1. M-phase (P21/c) HfO₂ (-101) film with 8 layers of metal ions and vacuum on both sides, H₂O uptake: 2 per 35 Å² per face: one-shot HSE06 on r²SCAN+rVV10 orbitals and geometries (remark: this method missed its lab check; sensitive to the arrangement of H; the k-mesh can miss a band edge) ionisation energy I from bulk Ev (mean of top and bottom faces) 7.29 eV
2. a free-standing (101) film of 8 cation layers cut from polar orthorhombic (Pca21) ZrO2, polar axis c, with 2 × (F⁻ added on the positive face and O replaced by F on the negative face) per 37 Å² cell: one-shot HSE06 on r²SCAN+rVV10 orbitals and geometries (remark: not checked against measurements; the k-mesh can miss a band edge) ionisation energy of the positively polarised face 8.36 eV, IP on the negative side of the polarization 6.59 eV, depth of the conduction band minimum below the vacuum level of the positive polar face 3.26 eV, electron affinity of the negative polar surface 1.49 eV, computed band gap (counting any surface states) 5.10 eV